r²SCAN+rVV10 gives CF4(ads) on Si0.5Ge0.5(100)-(2×1)-H, with two H per dimer, one on each atom (intact molecule, surface coverage 0.82 nm^-2) (remark: one random arrangement of the alloy) a shortest adsorbate-surface F(ads)···Ge(surf) contact (non-bonded) of 3.48 Å and a largest change in d(C–F) from the free to the adsorbed molecule of 0.004 Å.